According to HSE06, the (100) surface of FeCoNi3 (space group I4mm) (7.4 Å film) (remark: doubtful: the cells may be in different spin or electronic states, so their differences needn't come from the stated change) has a density of states within about 0.2 eV of the Fermi energy of 0.271 states/eV per atom and a spin polarization P close to the Fermi level of -19.05 %.
According to r2SCAN, the (10-10) facet of ScTi2Zn6 (space group P6/mmm, hexagonal) (thickness t = 19.1 Å) has a density of states within about 0.2 eV of the Fermi energy of 0.894 states/eV per atom.
At the PBEsol level, the (10-11) facet of Co6Si6Ti (space group P6/mmm, hexagonal) (thickness t = 7.3 Å) shows a density of states within about 0.2 eV of the Fermi energy of 0.782 states/eV per atom and a max. atomic spin moment ms of 0.000 μ_B.
According to r2SCAN, a (11-20) film of Mn2ZnC (about 8 Å thick (on the ordered crystal's own axes), with Cr for the outermost Mn) has a density of states within about 0.2 eV of the Fermi energy of 0.453 states/eV per atom, a spin polarization P close to the Fermi level of -0.36 % and a max. atomic spin moment ms of 2.531 μ_B.